DFT results

* Ba4SeTe3 [Cmmm]: AM05 energy of formation -1.96 eV per atom
* orthorhombic AgCuAu2Sn2(001) surface [Immm], t_film = 20.3 Å: LDA (VWN) (remark: doubtful) density of states within about 0.2 eV of the Fermi level 0.426 states/eV per atom
* orthorhombic Ga3AlP3Sb [Pmm2], V_Ga[0] defect (site 1 of 3), 32-atom cell, μi = μi(pure element): HSE (remark: doubtful: it includes the strain energy of another functional's geometry) defect formation energy 3.09 eV
* rhombohedral Ba2AuSi(11-20) surface [R3m], t_film = 8.9 Å: HSE (remark: doubtful: it includes the strain energy of another functional's geometry) surface energy 0.51 J/m²